1. V5Mn (No. 65): r2SCAN mean atomic volume 13.1 Å³ per atom
2. BaSr2SiO (No. 123): r2SCAN+rVV10 average net Bader charge per Ba atom 1.18 e, average net Bader charge per Sr atom 1.35 e, average net Bader charge per Si atom -2.36 e, average net Bader charge per O atom -1.53 e
3. NaH6TeO6F (No. 146): r2SCAN+rVV10 NV (300 K) 3.2e+21 cm⁻³, energy separation between the two highest valence bands 0.02 eV
4. ZnC4O4·2H2O (No. 15): r2SCAN shifted to the HSE06 gap index of refraction along b at a wavelength of 589 nm 1.57, real part of the refractive index at 589 nm with the electric field 16° off the a axis 1.62, refractive index n for 589 nm light polarised at 50° to the c axis 1.94
5. SrAu8Zn4 (No. 139): r2SCAN computed energy gap 0.00 eV
6. CaLaCuTe2Se (No. 63): r2SCAN+rVV10 slope of Eg versus pressure -38.0 meV/GPa, computed dE_g/d ln V 1.82 eV, computed aV (lowest direct gap) 1.00 eV, bulk modulus B 47.9 GPa
7. ordered Hf0.5Ti0.5V2 (No. 216): r2SCAN mean atomic volume 16.1 Å³ per atom
8. Rb2CeYSe4 (No. 10): r2SCAN+rVV10 effective electron mass at 4° to the a direction 1.4 m0, electron effective mass along b 1.5 m0, effective mass of electrons at an angle of 4° to the normal of the ab plane 1.6 m0
9. V6CrFe2 (No. 164): r2SCAN electronic DOS at the Fermi energy 0.80 per eV per atom
10. Rb2PdMoS4 (Fddd): r2SCAN+rVV10 mean atomic volume 26.9 Å³ per atom
11. Pd4Pt2B (Fddd): r2SCAN stiffness matrix element C11 247 GPa, stiffness matrix element C12 174 GPa, stiffness matrix element C13 154 GPa, stiffness matrix element C22 232 GPa, stiffness matrix element C23 185 GPa, stiffness matrix element C33 252 GPa
12. Nb3PdC (Cmcm): r2SCAN CIE L* 80, CIE a* -2, CIELAB yellow-blue coordinate b* 5, C* value in CIELAB color space 6